Calculated properties

ZnAlAsSe in R3m (carriers: electrons) was studied in HSE06, where its electron mass in HSE06, in the lightest direction equals 0.14 mₑ, its electron mass in HSE06, in the heaviest direction equals 0.16 mₑ, its assured density-of-states mass of the electrons in HSE06 equals 0.14 mₑ, its complexity factor of the electrons in HSE06 equals 0.9, its assured complexity factor of the electrons in HSE06 equals 0.9 and its least vertical distance from the electrons' band to the next, near its edge, in HSE06 equals 0.83 eV.

Within HSE06, PbTiO4 in I41md (carriers: electrons) is found to have an electron mass in HSE06, in the lightest direction of 0.27 mₑ, an electron mass in HSE06, in the heaviest direction of 0.53 mₑ, an assured density-of-states mass of the electrons in HSE06 of 0.40 mₑ, a complexity factor of the electrons in HSE06 of 1, an assured complexity factor of the electrons in HSE06 of 1 and a least vertical distance from the electrons' band to the next, near its edge, in HSE06 of 0.02 eV.